Calculated properties

FeSn4 in P4/mmm, ISPIN = 1
functional: DFT (r2SCAN)
formation energy: 0.22 eV per atom

KP in P212121
functional: phonons at Γ and the response to a field (r²SCAN)
total (electronic + ionic) dielectric constant passed to AMSET: 9.6
effective polar phonon frequency in energy units: 18 meV

Mg2SeTe in R3m
functional: DFT (r2SCAN)
volumetric mass density: 3.54 g/cc
energy above the convex hull of competing phases: 30 meV per atom
cohesive energy Ec: 3.29 eV per atom

MoW in Fd-3m
functional: DFT (r2SCAN)
volumetric mass density: 14.72 g/cc
energy above the convex hull of competing phases: 7 meV per atom
cohesive energy Ec: 6.80 eV per atom
total DOS at the Fermi energy: 0.51 per eV per atom